{"compound": "MnAl12", "space_group": "Im-3", "system": "Li substituting for Mn, 1 in 4", "method": "DFT (r2SCAN)", "lattice constant a [Å]": 7.449, "mean distance from the doped site to its 12 nearest neighbours [Å]": 2.734, "change in volume per atom [%]": 1.370}
{"compound": "Ba2SrMg", "space_group": "P4/mmm", "system": "In substituting for Mg, 1 in 8", "method": "DFT (r2SCAN)", "lattice constant a [Å]": 4.385, "lattice constant c [Å]": 10.79, "mean distance from the doped site to its 8 nearest neighbours [Å]": 3.669, "change in volume per atom [%]": -0.548}
{"compound": "Bi2 Cl1 Gd1 O4", "space_group": "P4/mmm, No. 123", "system": "substitutional Te impurity at the Cl site, 1 in 4", "method": "DFT-PBEsol", "lattice constant a [Å]": 3.873, "lattice constant c [Å]": 9.043, "mean distance from the doped site to its 20 nearest neighbours [Å]": 3.602, "change in volume per atom [%]": 2.166}
{"compound": "magnesium cadmium zinc selenide Mg3Cd2Zn3Se8", "space_group": "Pm, No. 6", "method": "DFT (r2SCAN)", "lattice constant a [Å]": 7.211, "lattice constant b [Å]": 4.154, "lattice constant c [Å]": 13.84}
{"compound": "intermetallic Mo2Al", "space_group": "P-3m1, No. 164", "method": "DFT (r2SCAN)", "lattice constant a [Å]": 4.421, "lattice constant c [Å]": 2.716, "density [g/cm³]": 7.908, "mean distance to the nearest neighbour [Å]": 2.664, "shortest distance between two atoms [Å]": 2.638}
{"compound": "Ag2 Ge1 Pb1 S4", "space_group": "Ama2, No. 40", "method": "DFT (r2SCAN)", "lattice constant a [Å]": 10.18, "lattice constant b [Å]": 10.40, "lattice constant c [Å]": 6.894}
{"compound": "intermetallic ZrRu2Sn", "space_group": "P4/mmm, No. 123", "method": "DFT (r2SCAN)", "lattice constant a [Å]": 4.479, "lattice constant c [Å]": 3.320}
{"compound": "S3 Se1 W2", "space_group": "P1, No. 1", "system": "substitutional Cl impurity at the S site (site 2 of 3), 1 in 18", "method": "r²SCAN+D3(BJ)", "lattice constant a [Å]": 5.535, "lattice constant b [Å]": 6.389, "lattice constant c [Å]": 6.577, "mean distance from the doped site to its 3 nearest neighbours [Å]": 2.512, "change in volume per atom [%]": -0.166}
{"compound": "Ni3In", "space_group": "P63/mmc", "system": "Cd substituting for In, 1 in 6", "method": "DFT (r2SCAN)", "lattice constant a [Å]": 5.290, "lattice constant c [Å]": 4.180, "mean distance from the doped site to its 12 nearest neighbours [Å]": 2.650, "change in volume per atom [%]": 0.008}
{"compound": "intermetallic Sr2RhGa", "space_group": "R3m, No. 160", "method": "DFT (r2SCAN)", "lattice constant a [Å]": 4.298, "lattice constant c [Å]": 24.78}
{"compound": "intermetallic Co2PtNi2Al5", "system": "(101) thin film, about 8 Å thick (on the ordered crystal's own axes)", "method": "DFT-PBEsol", "lattice constant a [Å]": 2.814, "lattice constant b [Å]": 15.48, "mean distance to the nearest neighbour [Å]": 2.434, "height between the outermost atoms [Å]": 8.026}
{"compound": "Al1 C2 Hf4 Te1", "space_group": "P-6m2, No. 187", "method": "DFT (r2SCAN)", "lattice constant a [Å]": 3.389, "lattice constant c [Å]": 13.72, "density [g/cm³]": 10.87, "mean distance to the nearest neighbour [Å]": 2.463, "shortest distance between two atoms [Å]": 2.292}
{"compound": "tantalum oxide Ta2O5", "space_group": "Pmmn, No. 59", "system": "substitutional Sn impurity at the Ta site, 25% Sn", "method": "DFT (r2SCAN)", "lattice constant a [Å]": 3.857, "lattice constant b [Å]": 13.19, "lattice constant c [Å]": 3.880, "mean distance from the doped site to its 6 nearest neighbours [Å]": 2.050, "change in volume per atom [%]": 2.047}
{"compound": "Cd5 S1 Te4", "space_group": "Cm, No. 8", "system": "substitutional P impurity at the Te site (site 4 of 4), 1 in 12", "method": "DFT (r2SCAN)", "lattice constant a [Å]": 14.94, "lattice constant b [Å]": 4.491, "lattice constant c [Å]": 11.05, "mean distance from the doped site to its 4 nearest neighbours [Å]": 2.511, "change in volume per atom [%]": -2.270}
{"compound": "As1 Sn2 Te1", "space_group": "P-3m1, No. 164", "system": "substitutional Cl impurity at the Te site (site 2 of 2), 1 in 9", "method": "DFT (r2SCAN)", "lattice constant a [Å]": 4.209, "lattice constant c [Å]": 21.86, "mean distance from the doped site to its 6 nearest neighbours [Å]": 3.205, "change in volume per atom [%]": 0.849}
{"compound": "copper mercury gallium selenide CuHg2GaSe4", "space_group": "I-4, No. 82", "system": "substitutional Sn impurity at the Ga site, 1 in 5", "method": "DFT (r2SCAN)", "lattice constant a [Å]": 5.963, "lattice constant c [Å]": 11.64, "mean distance from the doped site to its 4 nearest neighbours [Å]": 2.644, "change in volume per atom [%]": 1.921}